Calculated properties

DFT (r2SCAN) run on a Si dangling bond (backed by three Si) near the interface of SiO2 on Si0.75Ge0.25(001) strained to Si, 0.8 Å into the Si0.75Ge0.25 from interface 2, total charge +1, reaction: Si-H + H on an anion → bare Si + H2 (remark: one path at one site in one model; the H2 is bound to the site; the same calculation in HSE06 missed its lab check) finished: transition-state energy relative to an isolated neutral dangling bond, gas-phase H2 and a hole at the valence-band maximum of Si0.75Ge0.25 = 0.84 eV, product-state energy referenced to the neutral dangling bond alone, gaseous H2 and a hole at the valence band edge of Si0.75Ge0.25 = 0.61 eV